DFT results

According to N12, the point defect Sc$_\text{Au}$ in L12-ordered Au$_3$Cu (1 in 24) (remark: doubtful: it includes the strain energy of another functional's geometry) has a substitution energy of -1.5 eV. According to r²SCAN, the point defect Nb$_\text{In}$ in zinc blende indium monoantimonide in #216 (1 in 16) (remark: doubtful) has a substitution energy of 1.8 eV. At the LDA level, Ni substituting for Au in Y3Au2Al3 in P31m (1 in 6) (remark: doubtful: it includes the strain energy of another functional's geometry) shows a substitution energy of 0.8 eV. According to HSE, the point defect Zr$_\text{Ca}$ in Ca$_2$Zn$_3$InGa$_4$ in #21 (1 in 6) (remark: doubtful: it includes the strain energy of another functional's geometry) has a substitution energy of 1.0 eV. According to MACE-MPA-0 (machine-learned potential), the point defect C$_\text{N}$ in Sc$_3$InN$_2$ in #194 (1 in 12) has a substitution energy of 2.4 eV. According to HSE, the point defect La$_\text{Sc}$ in discandium carbide in #164 (1 in 18) has a substitution energy of 1.2 eV. According to r²SCAN+rVV10, the point defect Na$_\text{Mg}$ in Mg$_2$Pb$_3$S$_5$ in #12 (1 in 6) (remark: doubtful) has a substitution energy of 1.1 eV. According to HSE, the point defect Sr$_\text{K}$ in Rb$_3$KAg$_2$Sb$_2$ in #6 (1 in 4) (remark: doubtful) has a substitution energy of 0.4 eV. According to MACE-MPA-0 (machine-learned potential), Sb substituting for Bi (site 1 of 2) in Ca2Bi2O7 in Imma (1 in 8) has a substitution energy of -2.4 eV. At the SOGGA11 level, Sb substituting for Mo (site 2 of 2) in β-MgMoO4 in C2/m (1 in 4) shows a substitution energy of 6.8 eV. According to HSE, Ti substituting for W in wolframite-type MgWO4 in P2/c (1 in 8) has a substitution energy of 2.0 eV. At the r²SCAN level, Fe substituting for Nb in VNb2TaO8 in P2/m (1 in 4) shows a substitution energy of 1.9 eV. According to HSE, Pb substituting for Sn (4-fold site) in Ca2Rh4GaSn3 in C222 (1 in 9) has a substitution energy of 0.9 eV. According to r²SCAN, the point defect Y$_\text{Ba}$ in BaOsF$_6$ in #166 (1 in 4) (remark: doubtful) has a substitution energy of 0.7 eV. At the PET-OMat-S (machine-learned potential) level, Li substituting for Pd in PdAu3 in P63/mmc (1 in 6) shows a substitution energy of -1.2 eV. According to optB86b-vdW, the point defect Ti$_\text{Nb}$ in Nb$_2$Ru$_6$B in #225 (1 in 8) (remark: doubtful: it includes the strain energy of another functional's geometry) has a substitution energy of -0.2 eV. At the PET-MAD-S 1.6 (machine-learned potential) level, Sn substituting for Si in Ti5Si3 in P63/mcm (1 in 12) shows a substitution energy of 1.5 eV. At the r²SCAN level, Mg substituting for Zn (next to 6 Cu and 8 Zn) in Cu4Zn3 in I4/mmm (1 in 15) shows a substitution energy of 0.0 eV. At the WC level, the point defect Ga$_\text{Cd}$ in Cs$_3$CdBr$_5$ in #140 (1 in 4) shows a substitution energy of 0.9 eV. According to r²SCAN, the point defect Cd$_\text{Al}$ in aluminium in #139 (1 in 36) has a substitution energy of 0.8 eV. According to GGA-PBEsol, the point defect F$_\text{O}$ (next to 1 Ga and 1 Nb) in Ba$_2$GaNbO$_6$ in #123 (1 in 24) has a substitution energy of -0.8 eV. According to r²SCAN, the point defect Mo$_\text{Cr}$ in HfZrCr$_4$ in #216 (1 in 16) has a substitution energy of -0.3 eV. At the GGA-PBEsol level, the point defect Nb$_\text{Pt}$ in fluorite-type PtSn$_2$ in #225 (1 in 8) (remark: doubtful) shows a substitution energy of 2.4 eV. At the HSE level, the point defect Co$_\text{Ni}$ in nickel monosilicide in #59 (1 in 16) shows a substitution energy of 0.3 eV.